At the GGA-PBEsol level, β-Si3N4 (initialized in the P63 phase) shows an energy relative to the P63/m structure of 0.00 meV/atom.